DFT results

Calculations on polar orthorhombic (Pca21) ZrO2 with Ca on 3.12% of the cation sites and W on 3.12% of the cation sites (stress-free, one quasi-random Zr30CaWO64 cell) with r2SCAN+rVV10 yield an effective coordination number of O of 3.3 and a mean bond length of O of 2.135 Å.
With r2SCAN+rVV10, we obtain for monoclinic (P21/c) HfO2 with Sc on 3.12% of the cation sites and V on 3.12% of the cation sites (stress-free, one quasi-random Hf30ScVO64 cell) an effective coordination number of O of 3.4 and a mean bond length of O of 2.113 Å.
Calculations on cation-deficient wurtzite Zn₀.₆₇Mg₀.₃₃O with 2.08% of cation sites vacant to compensate Si on 2.08% of cation sites (0 GPa, Zn₃₀Mg₁₆SiO₄₈ quasirandom supercell, single configuration) with r2SCAN+rVV10 yield an effective coordination number of O of 3.8 and a mean bond length of O of 1.944 Å.
Calculations on P21/c monoclinic HfO₂ with 3.12% Al and 3.12% Y cation-site substitution and 1.56% compensating O-site vacancies (0 GPa, Hf₃₀AlYO₆₃ quasirandom supercell, single configuration) with r2SCAN+rVV10 yield an effective coordination number of O of 3.4 and a mean bond length of O of 2.118 Å.
With r2SCAN+rVV10, we obtain for monoclinic P21/c ZrO₂ co-doped with La (12.5%) and W (6.25%) on the cation sublattice (0 GPa, Zr₂₆La₄W₂O₆₄ quasirandom supercell, single configuration) (remark: the monoclinic phase is strongly distorted) an effective coordination number of O of 2.9 and a mean bond length of O of 2.113 Å.